Simulation summary

Compound	Space group	System	Theory	Remark	Electron band mass [mₑ]
chalcopyrite MgGeAs2	-	pressurized to 0.5 GPa	AK13	-	0.22
Ca2CdPSb	Cmc21	+1% uniaxial strain along [100], other dimensions held	DFT (PBEsol)	doubtful	0.16
tetragonal Ba2SrSn2O7	I4/mmm	-	MS-PBEl	-	0.36
ZrSnSe2S2	P-4	+2.4% biaxial strain in the (110) plane, other dimensions held	DFT (r2SCAN)	-	0.63
orthorhombic C4H6N2S2Sn	Pmmn	pressurized to 2 GPa	r2SCAN+rVV10+SOC	-	0.91
α-PbO	P4/nmm	uniaxial strain ∥ [100]: -1%	rVV10	-	0.30
monoclinic C21H12OTe2	P2/c	-	rVV10	-	1.99
Ba2MgS3	P-3m1	-	DFT (r2SCAN)	-	0.46
orthorhombic ZnBe4SeTe4	Imm2	-	DFT (PBEsol)	-	0.34
monoclinic Cs2SiS3	C2/m	+3% [100] uniaxial strain, lateral dimensions fixed	DFT (PBEsol)	-	1.35
trigonal HfTiPtS6	P3m1	-	r2SCAN+D3(BJ)	-	0.94
BaSr3O4	Pm-3m	-	DFT (r2SCAN)	-	0.51
HgZn3S2Se2	R3m	-	LMBJ	-	0.20
tetragonal Na2LaYS4	I-4m2	-	DFT (PBEsol)	-	0.42
rock-salt NaF	Fm-3m	+0.8% biaxial strain in the (001) plane	DFT (PBEsol)	-	0.56
monoclinic C14H8S2	P2_1/c	pressurized to 2 GPa	r2SCAN+D4	-	1.77
monoclinic Sr3Zn3SeTeS4	C2	-	DFT (r2SCAN)	-	0.22
monoclinic K2AgAuSe2	C2/m	keeping the K2AgAuS2 lattice	EV93	-	0.42
orthorhombic Tl2Ga2Se3S	Fmm2	-	DFT (LDA)	-	0.31
monoclinic C10H2Br2O2S2	C2/c	-	HSE06+D3	-	3.69
triclinic C14H18Br2At2N2	P-1	+1.5% [100] uniaxial strain, lateral dimensions fixed	DFT (PBEsol)	doubtful	3.42
trigonal Ga4Al4Te3SeS4	P3m1	uniaxial strain ∥ [11-20]: -3%	HSE06+D3	-	0.53
rhombohedral Cs4RbCuSb2	R-3m	+2% [1-100] uniaxial strain, lateral dimensions fixed	hybrid DFT (HSE06)	-	0.20
monoclinic Ba5N2SeS	Cm	keeping the Sr5N2SeS lattice	DFT (PBEsol)	-	0.50
monoclinic Ca4H6BrCl	C2/m	-	DFT (r2SCAN)	doubtful	0.60
β-NaFeO2-type MgSiN2	-	uniaxial strain ∥ [001]: +0.8%	DFT (PBEsol)	-	0.35
Rb2KAu3Bi2	R-3m	-	DFT (r2SCAN)	-	0.32
AsS	C2/c	at 4.5 GPa	HSE06+D3(BJ)	doubtful	0.48
Cd6TiO8	Fm-3m	-	DFT (r2SCAN)	-	0.22
triclinic C32H30O8S2	P-1	pressurized to 1.5 GPa	rev-vdW-DF2	doubtful	3.68
monoclinic La2NiZnO6	C2/m	-	hybrid DFT (HSE06)	-	0.83
hexagonal LaCuO2	P6_3/mmc	-	DFT (PBEsol)	-	0.83